crystal; symmetry; case; functional; remark; result
HfCuSi2; P4/nmm; -2.4% biaxial strain in the (001) plane; WC; -; DOS near EF (about ±0.2 eV) 0.345 states/eV per atom
Cs3RbCu2P2; Pm; -; PET-MAD-S 1.6 (machine-learned potential); without LO-TO splitting; maximum zone-center phonon frequency (no LO-TO splitting) 389 cm⁻¹
RhPtAl2; Fm-3m; -; SevenNet-0 (machine-learned potential); doubtful: the cell is unstable against strain in DFT; "Hill-averaged shear modulus GH 21.13 GPa; Young's modulus (Voigt–Reuss–Hill average) 61.12 GPa; Poisson's ratio (Voigt–Reuss–Hill average) 0.446; longitudinal sound velocity vl (polycrystalline) 4.571 km/s; speed of sound (shear waves, polycrystal) 1.427 km/s; ΘD (elastic) 200.4 K"
CaIn2PbBr6; R3; -; DD-r²SCANH; -; theoretical bandgap energy 4.71 eV
CaMgS2; P4/mmm; -; DD-r²SCANH; -; theoretical Eg (direct) 4.128 eV
Ag2Al; Cmmm; -; SCAN+rVV10; doubtful: it relaxed to a cell whose proportions differ from the given one's by over 8%; DOS near EF (about ±0.2 eV) 0.207 states/eV per atom
TiRhCu2; I4/mmm; -; DFT (LDA); -; formation energy from the elements -0.40 eV/atom
CrAu5; Cmmm; -; DFT-HSE06; -; theoretical bandgap energy 0.00 eV
ordered In0.75Al0.25Bi; R3m; -; DFT-PBEsol; -; DOS near EF (about ±0.2 eV) 0.079 states/eV per atom
Sr2Ca2SiGeO8; C2; -; HSE06+BSE; -; refractive index n at 589 nm with electron-hole interaction 1.840
Al2In2PAs3; C2/m; +2.4% biaxial strain in the (001) plane; DFT-HSE06; -; "DOS near EF (about ±0.2 eV) 0.302 states/eV per atom; energy relative to the unstrained structure 10.69 meV atom⁻¹; average in-plane stress (σxx + σyy)/2 (tensile > 0) 3.438 GPa"
TaNbCo3Cu; R3m; +1.5% biaxial strain in the (0001) plane; DFT-HSE06; without LO-TO splitting; maximum zone-center phonon frequency (no LO-TO splitting) 406 cm⁻¹
Ca2SnS3; P-3m1; -; MS1; -; effective mass of electrons 0.38 m₀
Sr2SiO4; P2_1/m; -; rigid-ion Morse (force field); -; "Hill-averaged shear modulus GH 17.35 GPa; Young's modulus (Voigt–Reuss–Hill average) 46.52 GPa; Poisson's ratio (Voigt–Reuss–Hill average) 0.340; longitudinal sound velocity vl (polycrystalline) 4.213 km/s; speed of sound (shear waves, polycrystal) 2.072 km/s; ΘD (elastic) 276.7 K"
Li4TiS4; I-42m; -; HSE12s; -; mean atomic volume 20.4 Å³/atom
CsB3S5; P1; -; MACE-MPA-0 (machine-learned potential); -; mean atomic volume 24.4 Å³/atom